Calculated properties

When KBiF4 in P4/mmm is calculated with DFT-r2SCAN, the volumetric mass density is 5.48 g cm⁻³, the formation energy with respect to competing phases is 23 meV/atom and the cohesive energy Ec is 3.88 eV/atom.
When Ba₂Ni₃N₂ (barium nickel nitride) in No. 64 is calculated with r2SCAN+rVV10, the volumetric mass density is 5.98 g cm⁻³, the cohesive energy Ec is 4.62 eV/atom and the Fermi-level density of states is 0.37 per eV per atom.
In experiments on YbSi2 (phase not stated), the density is 7.54 g/cm³ (X-ray density). When ytterbium disilicide in No. 141 is calculated with r2SCAN+rVV10, the volumetric mass density is 6.85 g cm⁻³, the formation energy with respect to competing phases is -26 meV/atom, the cohesive energy Ec is 4.55 eV/atom and the Fermi-level density of states is 0.39 per eV per atom.
When TiNH in F-43m is calculated with r2SCAN+rVV10, the volumetric mass density is 4.16 g cm⁻³, the formation energy with respect to competing phases is 316 meV/atom and the cohesive energy Ec is 5.05 eV/atom.
When Rh(HF2)3 in R-3 is calculated with r2SCAN+rVV10, the volumetric mass density is 3.45 g cm⁻³, the formation energy with respect to competing phases is 49 meV/atom and the cohesive energy Ec is 3.51 eV/atom.
We ran DFT-r2SCAN on intermetallic Pd₂HfIn in No. 225 and found that its volumetric mass density is 11.99 g cm⁻³, its formation energy with respect to competing phases is -26 meV/atom, its cohesive energy Ec is 4.97 eV/atom and its Fermi-level density of states is 0.55 per eV per atom.
When Mg₂CuSb₂ (magnesium copper antimonide) in No. 122 is calculated with DFT-r2SCAN, the volumetric mass density is 5.28 g cm⁻³, the cohesive energy Ec is 2.79 eV/atom and the Fermi-level density of states is 0.422 per eV per atom.
When PaCoSi₃ (protactinium cobalt silicide) in No. 107 is calculated with DFT-r2SCAN, the volumetric mass density is 8.11 g cm⁻³, the formation energy with respect to competing phases is 14 meV/atom, the cohesive energy Ec is 5.57 eV/atom and the Fermi-level density of states is 0.59 per eV per atom.
We ran DFT-r2SCAN on CaIrSi₃ (calcium iridium silicide) in No. 107 and found that its volumetric mass density is 6.08 g cm⁻³, its formation energy with respect to competing phases is -13 meV/atom, its cohesive energy Ec is 5.31 eV/atom and its Fermi-level density of states is 0.37 per eV per atom.
Experimentally, N2SbTh2 (I4/mmm) has a density of 9.17 g/cm³ ((Na0.25Bi0.75)2O2Cl type, X-ray density). We ran r2SCAN+rVV10 on N₂SbTh₂ in No. 139 and found that its volumetric mass density is 9.07 g cm⁻³, its cohesive energy Ec is 6.83 eV/atom and its Fermi-level density of states is 0.18 per eV per atom.
In experiments on Pr2O3 (P-3m1), the density is 6.88 g/cm³ (trigonal). We ran DFT-r2SCAN on A-type dipraseodymium trioxide and found that its volumetric mass density is 6.88 g cm⁻³ and its formation energy with respect to competing phases is -446 meV/atom.
Measurements on PtTe2 (P-3m1) find a density of 9.8 g/cm³ (CdI2 type, single crystal, slightly Pt-deficient, trace S, hydrostatic weighing). We ran vdW-DF-cx on PtTe2 in P-3m1 and found that its volumetric mass density is 10.18 g cm⁻³, its formation energy with respect to competing phases is -74 meV/atom and its Fermi-level density of states is 0.46 per eV per atom.
When RuIrSi (ruthenium iridium silicide) in No. 62 is calculated with DFT-r2SCAN, the volumetric mass density is 13.45 g cm⁻³, the formation energy with respect to competing phases is 25 meV/atom, the cohesive energy Ec is 6.53 eV/atom and the Fermi-level density of states is 0.60 per eV per atom.
We ran DFT-r2SCAN on Tl3AsSe4 in I-43m and found that its volumetric mass density is 6.73 g cm⁻³, its formation energy with respect to competing phases is 37 meV/atom and its cohesive energy Ec is 2.72 eV/atom.
When Na₈O₁₀P₂ in No. 2 is calculated with DFT-PBEsol, the volumetric mass density is 2.50 g cm⁻³.
When LaIrP in P213 is calculated with DFT-r2SCAN, the volumetric mass density is 9.58 g cm⁻³, the formation energy with respect to competing phases is -42 meV/atom, the cohesive energy Ec is 6.17 eV/atom and the Fermi-level density of states is 0.43 per eV per atom.
Experiment gives LuAgTe2 (trigonal, CuScS2 type, P3m1) a density of 8.06 g/cm³ (X-ray). When LuAgTe2 in R3m is calculated with r2SCAN+rVV10, the volumetric mass density is 7.28 g cm⁻³, the formation energy with respect to competing phases is 22 meV/atom and the cohesive energy Ec is 4.15 eV/atom.
When intermetallic LaNiGa₂ in No. 63 is calculated with DFT-r2SCAN, the volumetric mass density is 7.09 g cm⁻³, the formation energy with respect to competing phases is 8 meV/atom, the cohesive energy Ec is 4.23 eV/atom and the Fermi-level density of states is 0.76 per eV per atom.
We ran DFT-r2SCAN on LaRhGe (lanthanum rhodium germanide) in No. 14 and found that its volumetric mass density is 7.96 g cm⁻³, its cohesive energy Ec is 5.40 eV/atom and its Fermi-level density of states is 0.273 per eV per atom.
When barium zinc oxide in No. 63 is calculated with DFT-r2SCAN, the volumetric mass density is 6.29 g cm⁻³, the formation energy with respect to competing phases is 6 meV/atom and the cohesive energy Ec is 4.55 eV/atom.
We ran r2SCAN+rVV10 on Rb₂Zn₃O₄ (rubidium zinc oxide) in No. 45 and found that its volumetric mass density is 5.43 g cm⁻³ and its cohesive energy Ec is 3.61 eV/atom.
When Ba₁₁F₄Te₉ in No. 166 is calculated with r2SCAN+rVV10, the volumetric mass density is 5.04 g cm⁻³, the formation energy with respect to competing phases is 124 meV/atom and the cohesive energy Ec is 4.61 eV/atom.
We ran DFT-r2SCAN on BaSr₂TiO₅ (barium strontium titanium oxide) in No. 123 and found that its volumetric mass density is 5.28 g cm⁻³, its formation energy with respect to competing phases is 39 meV/atom and its cohesive energy Ec is 5.93 eV/atom.
When Ru3P2 in P-3m1 is calculated with DFT-r2SCAN, the volumetric mass density is 8.81 g cm⁻³, the cohesive energy Ec is 5.69 eV/atom and the Fermi-level density of states is 0.443 per eV per atom.
We ran r2SCAN+rVV10 on CsFOPb in No. 129 and found that its volumetric mass density is 5.57 g cm⁻³, its formation energy with respect to competing phases is 83 meV/atom and its cohesive energy Ec is 3.92 eV/atom.
When HfN₂S₂Tb₂ in No. 14 is calculated with DFT-r2SCAN, the volumetric mass density is 7.56 g cm⁻³ and the formation energy with respect to competing phases is 31 meV/atom.
We ran DFT-r2SCAN on Ca₂MnIrSi₂ (calcium manganese iridium silicide) in No. 11 and found that its volumetric mass density is 5.48 g cm⁻³, its formation energy with respect to competing phases is 87 meV/atom, its cohesive energy Ec is 4.61 eV/atom and its Fermi-level density of states is 0.28 per eV per atom.
When CCl₂Nb₂ in No. 166 is calculated with optB86b-vdW, the volumetric mass density is 5.60 g cm⁻³, the formation energy with respect to competing phases is 90 meV/atom and the Fermi-level density of states is 0.43 per eV per atom.
When Cs3ScICl5 in C2/c is calculated with r2SCAN+rVV10, the volumetric mass density is 3.54 g cm⁻³, the formation energy with respect to competing phases is 30 meV/atom and the cohesive energy Ec is 3.79 eV/atom.
We ran r2SCAN+rVV10 on As₂La₃Sb in No. 164 and found that its volumetric mass density is 6.12 g cm⁻³, its formation energy with respect to competing phases is 14 meV/atom, its cohesive energy Ec is 5.32 eV/atom and its Fermi-level density of states is 0.06 per eV per atom.
When chalcopyrite BCuS₂ is calculated with r2SCAN+rVV10, the volumetric mass density is 4.12 g cm⁻³, the formation energy with respect to competing phases is -23 meV/atom and the cohesive energy Ec is 4.61 eV/atom.
We ran DFT (LDA) on Cu2Ta3PS4 in P-6m2 and found that its volumetric mass density is 8.95 g cm⁻³ and its Fermi-level density of states is 0.09 per eV per atom.